Calculated properties

compound	symmetry	system	method	remark	result
Ta-Mo-Pt compound Ta5Mo4Pt	P4/mmm	-	EAM (force field)	-	volume 16.9 Å³ per atom
HfPdCuSi2	I-4m2	(100) surface, 3.8 Å film	hybrid DFT (HSE06)	doubtful: it includes the strain energy of another functional's geometry	surface energy 1.91 J/m²
Mg-Rh-Al compound MgRh2Al	P4/mmm	Cd_Mg, 1/8 substitution	DFT (PBEsol)	-	substitution energy 0.73 eV
Hf-Cu compound Hf3Cu	P4/mmm	(110) slab, 6.6 Å thick film	rev-vdW-DF2	-	work function 4.11 eV
ScIn2CrS6 (scandium indium chromium sulfide)	R3	neutral Li_i, cell size N_atoms = 40	r²SCAN+rVV10	-	net spin moment of the cell 13 μB; largest spin moment on one atom 2.993 μB
Cs2HfBr5I	I4mm	-	DFT (PBEsol)	doubtful	mean electron mass 1.28 electron masses
Sr2CaPd3Sb4 (strontium calcium palladium antimonide)	P-4m2	-	DFT (r2SCAN)	-	lattice constant a 4.638 Å; lattice constant c 11.91 Å
Co-Pt-Ni compound CoPt2Ni4	P-1	-	DFT (r2SCAN)	-	density of states within about 0.4 eV of the Fermi level 1.041 states/eV per atom; spin polarisation near the Fermi level -69.91 %; largest spin moment on one atom 2.062 μB
K3SeO4F	I4/mcm	H substituting for F, 1 in 4	DFT (LDA)	-	theoretical widest gap near the Fermi level 2.173 eV; theoretical gap between filled and empty levels 2.173 eV
Sc-Zr-Cu compound ScZr4Cu	P4/mmm	(110) slab, 8.9 Å thick film	DFT (r2SCAN)	-	surface energy 1.55 J/m²
Sr-Hg-Sn compound SrHgSn	Cmc21	La_Sr, 1/8 substitution	DFT (r2SCAN)	-	density of states within about 0.4 eV of the Fermi level 0.366 states/eV per atom
Ca-Sc-Pt-Ga compound CaScPt2Ga2	P-3m1	(11-20) slab, 6.6 Å thick film	DFT (r2SCAN)	-	surface energy 1.42 J/m²